When a substitutional Pt impurity at the Mo site in MoSi2 (space group I4/mmm, no. 139) is calculated with r2SCAN (remark: not checked against measurements; may not be converged with the cell's size), the E_sol(Pt), μ_Pt = E_bulk(Pt), μ_Mo = E_bulk(Mo) is 2.19 eV.
When one He atom in amorphous SiO2 of ordinary density, built by bond switching (at one cell's lowest site, centred 2.93 Å from the nearest atom of the undisturbed glass, closest contact He to O 2.94 Å) is calculated with PBE0-D3(BJ) on r2SCAN+rVV10 geometries (remark: not checked against measurements; the glass is a bond-switching model), the E_sol (vs. free gas, < 0 if bound) is -0.04 eV.
When N at an interstitial site in Al (space group Fm-3m, no. 225) (minimum-energy position, CN = 4 (N–Al), via dissociation of NH3 into dissolved N and free H2) is calculated with r2SCAN (remark: this method missed its lab check on heats of solution), the heat of solution without zero-point correction is 0.17 eV and the E_sol (with ZPE) is -0.24 eV.
When a substitutional Si impurity at the Ni site in NiAl (space group Pm-3m, no. 221) is calculated with optB86b-vdW on r2SCAN geometries (remark: not checked against measurements), the E_sol(Si), μ_Si = E_bulk(Si), μ_Ni = E_bulk(Ni) is 2.09 eV.
We ran r2SCAN on a substitutional Cu impurity at the C site in TiC (space group Fm-3m, no. 225) (rich limits from the elemental reference phases or the onset of spontaneous vacancy formation, neglecting secondary compound phases) (remark: not checked against measurements) and found that its E_sol(Cu), Ti-rich, μ_Cu = E_bulk(Cu) is 2.67 eV and its E_sol(Cu), C-rich, μ_Cu = E_bulk(Cu) is 3.47 eV.
When Sn at an interstitial site in TiSi2 (space group Fddd, no. 70) is calculated with PBEsol on r2SCAN geometries (remark: not checked against measurements; it pushes an atom of Si off its site), the dissolution energy of Sn, referenced to bulk Sn is 3.68 eV.
When one Ar atom in porous carbon-doped oxide (SiCOH) with a methyl-to-silicon ratio of 2:3 (Si27C18O45H54 supercell) (lowest-energy site in one cell, centered 2.85 Å from the nearest atom of the pristine glass, shortest contact Ar–H 2.89 Å) is calculated with r2SCAN+rVV10 (remark: not checked against measurements; the glass is a bond-switching model), the E_sol (vs. free gas, < 0 if bound) is -0.17 eV and the zero-point energy (ZPE) contribution to the energy of solution is 0.01 eV.
We ran RPBE on r2SCAN geometries on Cu at an interstitial site in TaB2 (space group P6/mmm, no. 191) (remark: not checked against measurements; it pushes an atom of B off its site) and found that its dissolution energy of Cu, referenced to bulk Cu is 5.73 eV.
We ran RPBE on r2SCAN geometries on interstitial Ti in amorphous W2C (largest interstitial voids as initial sites, relaxed, arithmetic mean over sites) (remark: not checked against measurements; a learned potential made the glass; the glass settled further at some sites) and found that its dissolution energy relative to bulk Ti is -0.74 eV.
When one CH4 molecule in Si36N22C28H54 model of a-SiCN:H at 39 at% H (at the minimum-energy site of one simulation cell, centre 2.81 Å from the closest atom of the guest-free glass, closest contact H···H = 2.33 Å) is calculated with r2SCAN+rVV10 (remark: not checked against measurements; the glass is a bond-switching model), the E_sol (vs. free gas, < 0 if bound) is -0.32 eV and the zero-point energy (ZPE) contribution to the energy of solution is 0.03 eV.
When a substitutional Au impurity at the W site in WSi2 (space group I4/mmm, no. 139) is calculated with PBEsol on r2SCAN geometries (remark: not checked against measurements; may not be converged with the cell's size), the E_sol(Au), μ_Au = E_bulk(Au), μ_W = E_bulk(W) is 3.73 eV.
When interstitial Ru in amorphous InGaZnO4 (charge state +4, EF at midgap, averaged over the lowest-energy site of each cell) is calculated with r2SCAN (remark: not checked against measurements; a learned potential made the glass), the dissolution energy relative to bulk Ru is -0.74 eV and the solution energy referenced to the isolated Ru atom is -7.02 eV.